gaseous hexafluoroacetylacetone (enol) (Hhfac), C atom (bonded to H and 2 C), isolated-molecule calculation by r2SCAN+rVV10 -> C-H bond distance 1.08 Å, lower end of the C–C bond-length range 1.36 Å, upper end of the C–C bond-length range 1.43 Å
Si0.5Ge0.5(100)-(2×1):H with one H per dimer atom, C atom (in C5H3F6O2; bonded to H and 2 C) of reacted hexafluoroacetylacetone (enol) (turned into C5H3F6O2 (with H from the slab, on Si)), adsorption density 0.82 nm⁻² by r2SCAN+rVV10 (remark: one random arrangement of the alloy; other products may be lower) -> C-H bond distance 1.08 Å, lower end of the C–C bond-length range 1.34 Å, upper end of the C–C bond-length range 1.49 Å, Δz above the uppermost heavy atom of the adsorbate-free surface 3.0 Å